DFT results

crystal	symmetry	system	theory	result
Al5B8	I4/mmm, #139	-	r2SCAN	total magnetic moment per atom 0.0 μB per atom
Al3RhS6	Fdd2, #43	-	r2SCAN+D4	total magnetic moment per atom 0.0 μB per atom
ThTiN2	Pnma, #62	(001) slab	r2SCAN	surface energy σ 2.0 J m⁻²
Ti2S3	P6_3/mmc, #194	-	r2SCAN	shear modulus 23 GPa; tensile modulus 56 GPa
CsRbSiTe3	C2/m	-	r2SCAN+rVV10	area-weighted mean surface energy from the Wulff construction 0.19 J m⁻²; percentage of total facet area from the dominant form in the equilibrium morphology 47 %; Wulff shape flatness 1.21; equilibrium crystal shape (ECS) elongation 1.2; equilibrium crystal shape (ECS) sphericity Ψ 0.89; energy of formation of a 5 nm nanocrystal -0.745 eV per atom
TcTe7S4O28	P1, #1	-	r2SCAN+rVV10	density 4.58 g/cm³; formation energy with respect to competing phases 15 meV/atom; E_coh 4.19 eV per atom
Mg15AlGe16CSb31	P1, #1	-	HSEsol	density 4.68 g/cm³
K4Ta2Se9	P2_1/c, #14	-	r2SCAN	density 4.15 g/cm³; formation energy with respect to competing phases 30 meV/atom; E_coh 3.87 eV per atom
PdGa5Al3O14	R3, #146	-	r2SCAN	density 5.41 g/cm³; formation energy with respect to competing phases 69 meV/atom; E_coh 5.20 eV per atom
LiAlTi2O6	R3, #146	-	r2SCAN	total magnetic moment per atom 0.0 μB per atom
TmNb3MoS8	P63/mmc	-	r2SCAN	density 5.25 g/cm³; formation energy with respect to competing phases 25 meV/atom
KZn8GaAl10S24	P1, #1	-	r2SCAN	self-trapping energy of the hole polaron 1.01 eV; ε_STH − ε_VBM 2.22 eV